{"compound": "Zn4Cd4Se7Te", "space_group": "No. 25", "system": "shear strain of +4.5% between the [001] and [100] directions", "method": "r²SCAN", "electron effective mass [mₑ]": 0.11}
{"compound": "CdAg2SiSe3Te", "space_group": "No. 8", "method": "HSE", "electron effective mass [mₑ]": 0.13}
{"compound": "ZnHgMgTe3", "space_group": "No. 44", "method": "GLLB-SC", "electron effective mass [mₑ]": 0.10}
{"compound": "TaScO4", "space_group": "No. 4", "method": "LAK", "remark": "doubtful", "electron effective mass [mₑ]": 2.89}